Computed values

With PBEsol ΔSCF on HSE06 geometries, we obtain for a Ge atom (bonded to 3 Si at 2.40 to 2.55 Å; 2.0 Å from the defect's centre; 7.3 Å into the Si0.75Ge0.25 from the interface) at a Ge vacancy (charge 0; 6.3 Å into the Si0.75Ge0.25 from the interface) in a stack of SiO2 on Si0.75Ge0.25(001) strained to Si (remark: atoms' shifts narrowly missed their lab check; one small model of the interface; the alloy is an ordered stand-in) a final-state (screening) part of the Ge 2p shift (relative to the mean line inside the Si0.75Ge0.25 without the defect) of -0.30 eV.